Formula & Symmetry & Functional & Remark & Mean Fermi velocity [10⁵ m/s] \\
\hline
BaLa & P$\bar{6}$m2, no. 187 & HSEsol & doubtful & 2.473 \\